First-principles data

Crystal & Symmetry & Case & Functional & Remark & Result \\
\hline
Pd2Al3 & P-3m1 & cleavage on the (01-12) plane, D513 structure, cut between atomic planes 1.93 Å apart, with Pd and Al outermost on both sides & r2SCAN+rVV10 on r2SCAN geometries & not checked against measurements; the indices depend on the axes' setting, which may be turned 180° about c from the usual one & relaxed work of separation (both faces together, in the 1×1 cell) 3.69 J/m²; rigid work of separation (both faces together, unrelaxed) 3.81 J/m²; peak traction (in rigid separation, estimated at r2SCAN's peak opening) 23.2 GPa \\
cubic Cu & Fm$\bar{3}$m & decohesion at a (111) layer of silver atoms substituting for copper, Ag areal density 2.01 nm⁻², i.e. 1 per 9 in-plane primitive cells, uncharged cell, interlayer spacing 2.06 Å at the cut & r2SCAN+rVV10 on r2SCAN geometries & not checked against measurements & relaxed work of separation (both faces together) 3.54 J/m² \\
BeSe & F-43m & cleavage on the (110) plane, cut between atomic planes 1.83 Å apart, with Be and Se outermost on both sides & r2SCAN meta-GGA & not checked against measurements & relaxed work of separation (both faces together, in the 1×1 cell) 1.123 J/m²; rigid work of separation (both faces together, unrelaxed) 2.12 J/m²; peak traction (in rigid separation) 15.5 GPa; opening at the peak traction 0.54 Å; rigid work of separation per broken bond 1.25 eV \\
cubic ZnSe & F$\bar{4}$3m & cleavage fracture on (111) planes, stepped cleavage, 8.02 × 8.02 Å surface cell, γ = 60° & PBEsol on rescaled r2SCAN geometries & not checked against measurements; may be of another magnetic state; may depend on the slab's thickness & relaxed work of separation (both faces together, for the lowest structure found in r2SCAN) 1.16 J/m² \\
cubic SrTiO$_{3}$ & Pm$\bar{3}$m & cleavage fracture on (110) planes, cubic perovskite, one atomic plane's atoms partitioned between the two cleaved sides, outermost O on each side & HSE06 on r2SCAN geometries & not checked against measurements; in r2SCAN the structure is unstable, or nearly so, even before it's strained; may depend on the slab's thickness & relaxed work of separation (both faces together, in the 1×1 cell) 2.26 J/m² \\
orthorhombic PdSi & Pnma & cleavage fracture on (100) planes, MnP prototype, b < a < c, corrugated fracture plane whose two sides interlock by 0.03 Å, Pd outermost on each face & r2SCAN meta-GGA & not checked against measurements & relaxed work of separation (both faces together, in the 1×1 cell) 3.20 J/m² \\
orthorhombic Si$_{2}$N$_{2}$O & Cmc2$_{1}$ & cleavage fracture on (110) planes, Si2N2O-type (a > b > c), N termination on both surfaces, cleavage between atomic layers 1.47 Å apart & r2SCAN+rVV10 on r2SCAN geometries & not checked against measurements & relaxed work of separation (both faces together, in the 1×1 cell) 4.34 J/m²; rigid work of separation (both faces together, unrelaxed) 6.00 J/m²; peak traction (in rigid separation, estimated at r2SCAN's peak opening) 45.7 GPa \\
cubic BP & F$\bar{4}$3m & cleavage fracture on (111) planes, cleavage plane with 1.96 Å layer spacing, B termination opposite P termination, 3.21 × 5.55 Å reconstructed surface cell & r2SCAN+rVV10 on r2SCAN geometries & not checked against measurements; may depend on the slab's thickness & relaxed work of separation (both faces together, for the lowest structure found in r2SCAN) 5.16 J/m² \\
ZrC & Fm-3m & cleavage on the (210) plane, with a stepped cut in a cell of 4.71 × 10.54 Å & PBEsol on rescaled r2SCAN geometries & not checked against measurements & relaxed work of separation (both faces together, for the lowest structure found in r2SCAN) 5.05 J/m² \\